Calculated properties

F-terminated m-HfO2(-111) (18.3 F nm⁻²), surface F atom (bonded to Hf, and to In of the adsorbate; 0.1 Å above the adsorbate-free surface's top heavy atom) beside intact adsorbed InMe3, at a coverage of 0.76/nm² / r2SCAN+rVV10 (remark: the surface is metastable, as it has a lower form; partly dissociated, with a bond stretched by over 18%; at best metastable, as a reacted form is lower; a bond of the surface opens) / internuclear distance of the fluorine-hafnium bond 2.00 Å / d(F–In_ads) 2.27 Å